r2SCAN meta-GGA predicts that GeTe (space group R3m) (polar rhombohedral phase, resolved shear on (01-1-1) in [10-11], other stresses zero) (remark: past the peak, where the crystal may have given way) has a relative volume change at 4.4% shear strain of -0.9 %.
HSE06 at r²SCAN's lattice gives the (C_O–Mg_Hf) defect complex in ordered Hf₀.₅Zr₀.₅O₂ (space group Pc) (polar orthorhombic phase, alternating Hf and Zr (001) planes, -2 charge state, 3-fold coordinated O site, C1 symmetry) a C-O bond distance at the defect site of 1.494 angstrom.
r2SCAN meta-GGA predicts that C_O in HfO₂ (space group Pca2₁) (charge +2, at a 4-fold site of O, C1 symmetry, local vibrational mode: the 2nd highest of 2, an asymmetric O-C-Hf stretch) (remark: its lab check passed, but had no case like this; may lie within the host's longitudinal optical band) has a ¹²C→¹³C isotope shift of the harmonic frequency for the defect's C atom of -22.7 1/cm and a harmonic isotopic shift on replacing ¹⁶O with ¹⁸O at a site 1.51 Å from the defect's C of -6.9 1/cm.
r2SCAN meta-GGA gives As on Si's site at the 90° Shockley partial in Si (space group Fd-3m) (Burgers vector 1/6⟨112⟩, line along ⟨110⟩, glide plane (111), core structure: glide set, with the single-period reconstruction, one defect per 15.4 Å of line) (remark: this method missed its lab check) a defect–dislocation binding energy for q = +1, positive for attraction of 0.15 eV.
HSE06 hybrid DFT gives Li_Ga in GaP (charge -1, spin 1/2, about C3v symmetry, nucleus: Ga with 4 P at 2.33 to 2.38 Å, 6.01 Å from the atom with the most spin, mean of 3 alike) (remark: rough, as it's sensitive to the k-mesh; the isotropic part lacks core polarization) an isotropic hf interaction constant a of ⁶⁹Ga of 3.15 MHz and an anisotropic part (A∥ − a_iso)/2 of the ⁶⁹Ga hyperfine interaction of 3.78 MHz.
r²SCAN+rVV10 gives the reaction Si2H6(g) → SiH3* + SiH3* (dissociative adsorption; SiH3 goes to the N atom and SiH3 to the Al atom) at two top atoms that face each other across a trough (bare Al and bare N) on clean (10-10) surface of AlN (slab area 1.23 nm² per cell) (remark: other bonds change too; the product isn't quite the equation's) a ZPE contribution to the product energy relative to the separated reactants of 0.06 eV.
r²SCAN+rVV10 predicts that the ligand transfer F* + GaCl3 → Cl* + GaFCl2, which hands Cl to a top Al atom (originally bonded to 2 O and 2 F) on fluorinated (0001)-oriented alpha-phase Al₂O₃, fluorine areal density 10.2×10¹⁴ cm⁻² (1.37 nm^2 surface supercell) (remark: the starting site has a lower form) has a TS Bader partial charge on the reacting Al atom of 2.58 e, a TS Bader partial charge on the reacting F atom of -0.82 e, a TS Bader partial charge on the reacting Ga atom of 1.76 e and a TS Bader partial charge on the reacting Cl atom of -0.77 e.
BEEF-vdW on rev-vdW-DF2 geometries gives an ordered monolayer of the carboxylic acid C5H10O2 (R-COOH → RCOO* + H*, R = butyl, H* on a surface anion) on bare tetragonal SrTiO3(001), TiO2-ended (remark: not checked against measurements; a small difference, which magnifies errors) a reaction energy per additional molecule as coverage goes from 3.30 to 4.95 nm⁻² (negative if favourable) of -0.6 eV.
DFT (PBEsol) gives the band of the Hf-O stretch of OH bonded to Hf and In (one mode per cell) at the reacting site after the step Hf-O-H* + InMe3 → Hf-O-InMe2* + CH4 (earlier: HfCl4 binds at O-H and loses Cl as HCl, then H2O replaces the grafted group's Cl with OH, releasing HCl (three times)) on α-cristobalite SiO2(101) with 4.9 single silanols per nm² (1.6 nm² cell) (remark: the product may have lower forms) a mean length of the bonds involved in the stretch of 2.019 angstrom.
PW6B95-D3(BJ)//ωB97X-D3(BJ) gives the gas-phase silylation Hf(N(CH3)2)3Cp + Si2H6 → Hf(N(CH3)2)2(SiH3)Cp + SiH3N(CH3)2 (remark: not checked against measurements) a 298 K activation enthalpy for the singlet channel measured from the separated-reactant asymptote of 53.1 kJ mol⁻¹.
r2SCAN meta-GGA predicts that a Zn atom (neighbours O at 1.97, 2.00 and 2.06 Å; H at 1.58 Å; nearest metal Zn at 2.78 Å; 1.58 Å from the defect) at an O vacancy holding one H (charge +1; as H on metal; the missing O was bonded to 1 Ga and 2 Zn; nearest metals Zn at 1.6 Å, Zn at 1.9 Å, Ga at 2.8 Å, Ga at 3.2 Å and Ga at 3.4 Å) in amorphous GaZnO_x (Ga/Zn = 1/1) (remark: not checked against measurements; a learned potential made the glass; includes a lasting rearrangement of the glass; without the cell's charged background, about 0.2 eV higher per unit of positive charge; with the core hole its sign may differ) has an initial-state chemical shift of the Zn 1s binding energy from its mean in the defect-free film of 0.79 eV and a Zn 1s BE shift (initial state only, same atom, defective minus pristine) of 0.76 eV.
LAK ΔSCF on r²SCAN geometries predicts that a Ga atom (with a share of the trapped electrons; neighbours O at 1.88, 1.92 and 1.97 Å; nearest metal In at 2.64 Å; 1.49 Å from the defect) at an O vacancy (charge 0; the missing O was bonded to 1 In and 2 Ga; nearest metals In at 1.4 Å, Ga at 1.5 Å, Ga at 2.5 Å, In at 3.4 Å and Ga at 3.6 Å) in amorphous InGaO_x (In/Ga = 1/5) (remark: not checked against measurements; a learned potential made the glass) has a XPS chemical shift ΔEb of the Ga 2p level relative to its mean in the defect-free film of 0.03 eV.
LDA on r²SCAN+rVV10 geometries predicts that a freestanding ZrO₂ membrane with (101) faces and 6 cation layers, derived from the tetragonal P42/nmc polymorph (hkl with respect to a = 3.6 Å, b = 3.6 Å, c = 5.2 Å, bare surfaces, 1 Y on Zr sites and 1 interstitial H per 45 Å² supercell, dopants in cation layer 2 from the surface) (remark: the same calculation in r2SCAN+rVV10 missed its lab check; the doped film is only metastable with the dopants in the middle) has an E_seg(Y) relative to the slab's central layers (negative means segregation is preferred) of -0.468 eV per Y.
ωB97M-V//ωB97X-D3(BJ) predicts that the gas-phase abstraction Ni(Me-amd)2 + OH → Ni(CH3NC(CH2)NCH3)(Me-amd) + H2O (Me-amd: N,N'-dimethylacetamidinate) has a quantum tunnelling correction factor at 100 °C from the Eckart model for the highest transition state of 1, a quantum tunnelling correction factor at 200 °C from the Eckart model for the highest transition state of 1, a quantum tunnelling correction factor at 300 °C from the Eckart model for the highest transition state of 1 and a quantum tunnelling correction factor at 400 °C from the Eckart model for the highest transition state of 1.
r²SCAN+rVV10 gives monoclinic (P21/c) HfO2 with Sr on 6.25% of the cation sites and compensating vacancies on 3.12% of the O sites (clamped to the polar phase's (001) plane at -2% biaxial strain, in its own lowest orientation, one quasi-random Hf30Sr2O62 cell) a mean net Bader charge of Hf of 2.71 e.
r²SCAN+rVV10 gives the reaction Ge-Ge + H2O → Ge-OH + H-Ge of one molecule with one Ge-Ge bond in amorphous GeSe (at one 2.5 Å bond picked as typical, with the attacked Ge bonded to 2 Se and 2 Ge, and the leaving Ge to 2 Se and 2 Ge at angles of 92°, 99° and 144° to the bond, before the molecule comes) (remark: a learned potential made the glass) a q_Bader(attacked Ge) of 0.54 e and a Bader charge on the leaving Ge atom of 0.50 e.
r2SCAN meta-GGA gives an O atom (bonded to 1 In and 2 Ga; 3.43 Å from the defect) at interstitial H (charge -1; as H on metal; nearest metals In at 1.9 Å, In at 2.1 Å, Ga at 2.8 Å, In at 3.0 Å and Ga at 3.0 Å) in amorphous InGaZnO_x (In/Ga/Zn molar ratio 1/4/1) (remark: not checked against measurements; a learned potential made the glass; usually not the lowest form at this charge; without the cell's charged background, about 0.2 eV higher per unit of positive charge; with the core hole its sign may differ) an initial-state chemical shift of the O 1s binding energy from its mean in the defect-free film of -0.35 eV and an O 1s BE shift (initial state only, same atom, defective minus pristine) of 0.06 eV.
r²SCAN+rVV10 predicts that a shorted capacitor of tetragonal (P4mm) BaTiO₃ (001) on SrO-ended SrRuO₃(001) and under Au(001) (17 cation planes thick, ending in TiO2, cubic perovskite SrRuO3 and fcc Au strained to fit the film, abrupt single-domain model, polarized away from the top interface, reached by spontaneous reversal from the opposite polarity, at the interface that the polarization points toward) (remark: not checked against measurements) has an interfacial separation (outermost film cations to first electrode plane) of 1.87 angstrom, a corrugation of the electrode plane nearest the film of 0.13 angstrom, a net Bader charge on the half of the electrode adjacent to the interface of 0.55 e/nm², a ⟨q_Bader⟩ of the film's outermost O atoms of -1.32 e and a maximum protrusion of film oxygen beyond the film's outermost cations of -0.10 angstrom.
r2SCAN meta-GGA gives the (N_Ge–Oᵢ) defect complex in Ge (at the measured lattice, charge -1, C1 symmetry, local vibrational mode: the 3rd highest of 4) a harmonic frequency ω of 581 1/cm, a harmonic frequency calculated in the 64-atom host supercell with one k-point of 582 1/cm and a harmonic LVM frequency (defect nitrogen as ¹⁵N instead of ¹⁴N) of 564 1/cm.
r²SCAN+rVV10 predicts that an antiparallel bilayer of H-WTe2 on GaS in AbbA BaB stacking (stacking written from the bottom layer up, anion sites capitalized, lattice mismatch fully accommodated by strain) (remark: not checked against measurements) has an interlayer spacing d (between the facing atomic planes) of 3.410 angstrom, a change in electrostatic potential from the bottom vacuum to the top vacuum of -9.4 mV, a wavenumber of the rigid-layer shear mode of 14.8 1/cm, a rigid-layer breathing mode frequency of 26.5 1/cm and a transferred electron density Δn (bottom layer → top layer) of -0.34 ×10¹² cm⁻².
HSE06 hybrid DFT gives N on O's site next to Si on Y's site in cubic Y2O3 (space group Ia-3) (charge +3, spin 1/2, on the Y site with 6 O at a mean 2.28 Å, about C1 symmetry, nucleus: O with 3 Y at 2.17 to 2.19 Å, 2.99 Å from the atom with the most spin) an integrated p spin density inside the atomic PAW sphere of 0.020 electrons.
PBEsol ΔSCF on r²SCAN+rVV10 geometries gives an As atom (bonded to 3 H, and to Cu of the surface) of intact adsorbed AsH3 on bare (100)-oriented copper surface (adsorbed at a surface density of 0.99 × 10¹⁴ per cm²) (remark: not checked against measurements) an EB(As 3d5/2) + Φ(adsorbate-free surface) − EB(As 3d5/2 of As bonded to 3 H in gas-phase AsH₃) of -1.54 eV.
HISS predicts that Be on Si's site in 3C-SiC (space group F-43m) (net spin 1 μB at charge -1 and 0 μB at charge -2) (remark: such barriers missed their lab check, and real ones can be far lower) has a classical barrier for electron capture at charge state -1 (configuration-coordinate diagram) of 0.02 eV, an Eb (Marcus), electron capture, q = -1 of 0.04 eV and a Marcus barrier height for hole trapping at the defect with charge -2 of 0.18 eV.
HSE06 hybrid DFT predicts that oxygen interstitial near the heterointerface of an amorphous Al₂O₃ film on amorphous SiO₂ (5.6 Å past interface 1 into the amorphous SiO₂, for q = +1 bound to 1 O + 1 Si, for q = -2 bound to 2 Si) (remark: one site in one model; not converged with the cell's size; this method missed its lab check) has an effective correlation energy U_eff at charge state 0 of 3.62 eV and an effective correlation energy U_eff at charge state -1 of -0.78 eV.
PBEsol ΔSCF on HSE06 geometries predicts that an O atom (bonded to 1 C at 1.45 Å and 1 Si at 1.63 Å with an angle of 118°; 2.6 Å from the defect's centre; 1.0 Å into the amorphous SiO2 from the interface) at a Si dangling bond (backed by three C) (charge -1; 0.2 Å into the 4H-SiC from the interface) in a stack of SiO₂-covered 4H-SiC(1-100) (remark: atoms' shifts narrowly missed their lab check; one small model of the interface) has an O 1s CLS vs. the same atom with the defect absent of -1.10 eV, a ΔEB^initial(O 1s) vs. the same atom without the defect of -0.81 eV and an O 1s chemical shift due to final-state effects, relative to the same atom in the defect-free system of -0.29 eV.
r²SCAN molecular dynamics gives the recoil ejection of MoCl from the surface of pristine Mo(110) after an uptake of 1.2 Cl atoms nm⁻² (whole MoCl group kicked away from the surface along its normal, ligands shared with neighbours included, 10 Mo-Mo and 2 Cl-Mo surface bonds, Mo 1.92 Å below the topmost atom, 0.84 nm² slab cell at 0 K, single trajectory, 9.083 eV recoil) a restoring force on MoCl at 155.69 fs of 1.26 eV/Å, a restoring force on MoCl at 204.81 fs of 0.64 eV/Å and a restoring force on MoCl at 276.26 fs of 0.22 eV/Å.
r²SCAN+rVV10 predicts that the etch step (*Cl)3(*O)(*OH)ZrCl → the surface without it + ZrCl4(g) (ZrCl4 leaving; once the site has reacted with 4 HCl) on bare monoclinic ZrO2(001) (1.07 nm² cell) (remark: the surface is metastable, as it has a lower form) has an outward dipole difference per cell, μ_final − μ_initial, between the surfaces after and before the step, with any gaseous product desorbed of 0.84 e Å.
harmonic transition-state theory on RPBE//rev-vdW-DF2 predicts that the reaction Cu(C2H5)* → Cu* + C2H5* on Al/Cu-terminated θ-CuAl2(101) has a log10 of the rate constant of the forward reaction in s⁻¹ at 200 °C of 12.8, a log10 of the rate constant of the forward reaction in s⁻¹ at 300 °C of 12.8, a log10 of the rate constant of the forward reaction in s⁻¹ at 400 °C of 12.7 and a lg(k_rev/s⁻¹) at 300 °C, site-normalised, unit coverages of 9.5.
harmonic transition-state theory on RPBE//rev-vdW-DF2 gives the splitting of CH₃N(CH₃)CH₂CHN(CH₃)CH₃* into CH₃N(CH₃)CH₂CH* and N(CH₃)₂* on the (010) face of NiSi terminated by nickel and silicon (b the shortest axis, c the longest) a log10 of the rate constant of the forward reaction in s⁻¹ at 200 °C of 7.1, a log10 of the rate constant of the forward reaction in s⁻¹ at 300 °C of 8.3, a log10 of the rate constant of the forward reaction in s⁻¹ at 400 °C of 9.1 and a lg(k_rev/s⁻¹) at 300 °C, site-normalised, unit coverages of -2.1.
r2SCAN meta-GGA predicts that an O atom (bonded to 1 In and 2 Ga; 2.43 Å from the defect) at an O vacancy holding one H (charge +1; as H on metal; the missing O was bonded to 2 In and 2 Ga; nearest metals Ga at 1.9 Å, In at 2.1 Å, In at 2.3 Å, Ga at 2.5 Å and Ga at 3.7 Å) in amorphous InGaO_x (In/Ga = 1/2) (remark: such values missed their lab check; a learned potential made the glass; the structure isn't a minimum in HSE06) has a ¹⁷O quadrupole coupling C_Q (eQV_zz/h) of 5.17 MHz and a η (EFG) of 0.37.
PBEsol on HSE06 geometries gives the (Sc_Mg–Ti_Mg) defect complex in MgO (charge 0, spin 3/2, about C2v symmetry, nucleus: O with 5 Mg at 2.09 to 2.14 Å and 1 Sc at 2.13 Å, 3.55 Å from the atom with the most spin, mean of 2 alike) an isotropic ¹⁷O HFCC of -0.81 MHz, a ¹⁷O anisotropic hfi parameter (A∥ − a)/2 of -0.63 MHz, a ¹⁷O NQCC of 0.52 MHz and a Voronoi spin population of the atom of 0.021 electrons.
ωB97M-V/C-PCM//B3LYP-D4 gives the reaction of H₃O⁺(aq) with the SiO₂ model cluster Si(OSiH₃)₂F-OSiH₃ that hydrolyzes the Si–O bond (with 3 extra explicit water molecules and 1 M etchant, via an associative route) (remark: this method missed its lab check; probably too high, as the hydronium must stay beside the bond) a log10 of the pseudo-first-order Eyring rate constant per bond in s⁻¹ at 25 °C and 1 mol/L etchant of -5.9.